Computed values

Calculations on thermal ALD of Ir on Ir(111) from Ir(cod)Cp, then H2O2 (doses: 10 Pa for 2 s then 100 Pa for 10 s, with 5 s purges, cod: 1,5-cyclooctadiene) with a mean-field microkinetic model on optB88-vdW//rev-vdW-DF2 (worse than guessing on published processes) (remark: this model missed its lab check; the model has no sink for the precursor's carbon, so any that stays limits growth) yield a lowest temperature of the ALD window (scanned from 50 to 400 °C) of 300 °C.
Calculations on Ni growth on the Ni(111) surface by thermal ALD with Ni(acac)2/NH₃/H₂ cycles (doses: 10 Pa for 2 s then 100 Pa for 10 s then 100 Pa for 10 s, with 5 s purges, acac: acetylacetonate) with a mean-field microkinetic model on optB88-vdW//rev-vdW-DF2 (worse than guessing on published processes) (remark: this model missed its lab check; the model has no sink for the precursor's carbon, so any that stays limits growth) yield a lowest temperature of the ALD window (scanned from 50 to 400 °C) of 200 °C.
Calculations on thermally activated ALD of MoSi₂ on the silicon-terminated (10-11) plane of its hexagonal form, dosing MoCl₄ and then SiH₄ (doses: 10 Pa for 2 s then 100 Pa for 10 s, with 5 s purges) with a mean-field microkinetic model on RPBE//rev-vdW-DF2 (worse than guessing on published processes) (remark: this model missed its lab check; some by-products' volatility is assumed; saturation is unsure, as dense layers rebuild the surface; a dose's limit may be the assumed depth at some temperatures) yield a lowest temperature of the ALD window (scanned from 50 to 400 °C) of 375 °C and a highest temperature of the ALD window (scanned from 50 to 400 °C) of 400 °C.